At the GGA-PBEsol level, cadmium metagermanate ilmenite shows a formation energy of -1.5 eV per atom. According to GLLB-SC, InGaAl2N4 [P3m1] (-1% biaxial strain in the (11-20) plane) has a calculated minimum direct band gap of 1.937 eV. According to MACE-MPA-0 (machine-learned potential), NbCo₆Ge₆ [P6/mmm, hexagonal] (remark: without LO-TO splitting) has a highest Γ-point phonon frequency of 322 cm-1. At the PBE+D3(BJ) level, ordered InSe₀.₅S₀.₅ [P-6m2, hexagonal] (+3% biaxial strain in the (0001) plane) shows a strain along the (0001) plane normal of -2.287 %. At the GGA-PBEsol level, CaMgMn2Bi4 [Pmm2] (at 6 GPa) shows a calculated energy gap of 0.0 eV. According to revTPSS, PbSiSb₂ [R3m, rhombohedral] has a D(E) averaged from about 0.2 eV below to about 0.2 eV above EF of 0.284 states/eV per atom and a mean Fermi velocity ⟨vF⟩ of 5.241 10⁵ m/s. According to SevenNet-0 (machine-learned potential), TaPF [P3m1] (remark: doubtful: it includes the strain energy of another functional's geometry) has a formation energy of -1.2 eV per atom. At the optB88-vdW level, TiSSe [P3m1, trigonal] shows a D(E) averaged from about 0.2 eV below to about 0.2 eV above EF of 0.200 states/eV per atom and a mean Fermi velocity ⟨vF⟩ of 3.251 10⁵ m/s. According to GGA-PBEsol, IrCoTiSi6 [P3m1] (at 4.5 GPa) has a D(E) averaged from about 0.2 eV below to about 0.2 eV above EF of 0.381 states/eV per atom. At the CHGNet 0.3.0 (machine-learned potential) level, ordered Ga₀.₂Al₀.₈P₀.₆As₀.₄ [Imm2, orthorhombic] (+3% biaxial strain in the (001) plane) shows a strain energy of 5.182 meV per atom and a mean in-plane stress (negative in compression) of 1.213 GPa. According to r²SCAN, Y₃In₂GaN₆ [P4mm, tetragonal] has an electron band mass of 0.15 m₀. At the rev-vdW-DF2 level, SnCd₃Se₃Te [Pmmm, orthorhombic] shows a formation energy of -0.4 eV per atom. According to PBE+D3(BJ), ordered Ti₀.₅Hf₀.₅SSe [P2/m, monoclinic] has a density of 5.873 g/cc, an average nearest-neighbor distance ⟨dNN⟩ of 2.497 Å, a cell parameter a of 5.850 Å, a length of lattice vector b of 3.534 Å, a lattice parameter c of 6.133 Å and a conventional unit cell angle β of 90.78 degrees. At the r²SCAN level, a 2D slab of plumbous oxide (PbO) (on the lattice of SnO) shows an electron affinity (EA) of 1.6 eV. At the SevenNet-l3i5 (machine-learned potential) level, Sr₂LaTaO₆ [Pmm2, orthorhombic] shows a lowest ω_opt(Γ) (< 0 if imaginary) of -30.97 cm-1. At the r²SCAN level, a 2D slab of GdYBr₆ (+1% biaxial strain in its plane) shows a maximum site-projected spin moment of 6.765 μ_B. At the WC level, Zn₃PBi [Pmm2, orthorhombic] (+0.8% biaxial strain in the (001) plane) shows a D(E) averaged from about 0.2 eV below to about 0.2 eV above EF of 0.234 states/eV per atom, a strain energy of 0.073 meV per atom and a mean in-plane stress (negative in compression) of 0.223 GPa. According to WC, SnSi₅ [P3m1, trigonal] has a formation energy of 0.1 eV per atom. According to GW (G₀W₀@PBE), hexagonal yttrium sesquioxide [P-3m1, trigonal] has a calculated energy gap of 5.9 eV. Experimentally, Y2O3 (cubic, Ia-3) has a band gap of 5.6 eV. According to GGA-PBEsol, Mn₃HgSTe₃ [P3m1, trigonal] has a D(E) averaged from about 0.2 eV below to about 0.2 eV above EF of 0.369 states/eV per atom, a spin polarization near the Fermi level of -39.72 % and a maximum site-projected spin moment of 4.355 μ_B. At the rev-vdW-DF2 level, PbGe₂SnTe₅ [P3m1, trigonal] (P3m1 order with 30% unlike pairs) shows a formation energy of -0.2 eV per atom. At the GGA-PBE level, ordered Mg₀.₅Zn₀.₅O [R-3m, rhombohedral] (+1% biaxial strain in the (0001) plane) shows an atomic volume of 10 Å³/atom. At the LDA level, Ge₂Si [P3m1, trigonal] shows a Debye temperature from elastic constants of 430.7 K. At the MACE-MPA-0 (machine-learned potential) level, MoSn2 [P6422] shows an atomic volume of 20 Å³/atom. According to GFN1-xTB (tight binding), In₂Al₃NAs₄ [R3m, rhombohedral] (remark: without LO-TO splitting) has a highest Γ-point phonon frequency of 533 cm-1. At the GGA-PBE level, LaCo₂Al₃ [Cmcm, orthorhombic] shows a maximum site-projected spin moment of 0.000 μ_B. According to GGA-PBE, Nb₄AlC₃ MAX phase (+3.6% shear strain between [1-100] and [11-20]) has a calculated energy gap of 0.0 eV. In the lab, unstrained Nb4AlC3 (Ti4AlN3 type, P63/mmc) shows a band gap of 0 eV (metallic, no gap). At the HSE level, a 2D slab of InB₂N₃ (+3% uniaxial strain in its plane, at right angles to a shortest lattice vector) shows a calculated energy gap of 4.3 eV. According to GGA-PBEsol, ordered GeS₀.₅Se₀.₅ [R-3m, rhombohedral] has a density of 5.258 g/cc, an average nearest-neighbor distance ⟨dNN⟩ of 2.715 Å, a cell parameter a of 3.856 Å, a lattice parameter c of 37.72 Å and an average Ge-site bond length (6 nearest neighbors) of 2.726 Å. According to rev-vdW-DF2, PtSTe [P3m1, trigonal] has a D(E) averaged from about 0.2 eV below to about 0.2 eV above EF of 0.419 states/eV per atom. According to GGA-PBE, ordered InGa₀.₅Al₀.₅S₃ [Cm, monoclinic] (remark: doubtful) has a hole effective mass (harmonic mean over directions) of 0.701 m₀. According to GGA-PBE, ordered Hf₀.₅Ti₀.₅ [R-3m, rhombohedral] has an atomic volume of 20 Å³/atom.